First-principles data

r2SCAN run on amorphous InGaZnO₄ generated with a cooling rate of 270 K/ps, Ga atom (bonded to 4 O; 2.73 Å from the defect) at an O vacancy (charge +2; the missing O was bonded to 1 In, 1 Ga and 2 Zn; nearest metals Zn at 1.6 Å, In at 2.3 Å, Zn at 2.3 Å, Ga at 2.7 Å and In at 3.4 Å) (remark: such values missed their lab check; a learned potential made the glass) finished: ⁷¹Ga quadrupolar coupling constant C_Q = -21.2 MHz, EFG asymmetry parameter η = 0.57